Computed values

At the DD-PBE0 on HSE06 geometries level, a Ba atom occupying a Hf lattice site paired with a Ba atom occupying a Hf lattice site in monoclinic HfO2 (charge -1, spin 1/2, about C1 symmetry, nucleus: Hf with 7 O at 2.07 to 2.32 Å, 3.79 Å from the atom with the most spin) (remark: this charge is never the stable one; the isotropic part lacks core polarization) shows a ¹⁷⁷Hf Fermi contact hyperfine interaction of 11.5 MHz and a dipolar ¹⁷⁷Hf hyperfine coupling constant T (A∥ = a_iso + 2T) of 4.02 MHz.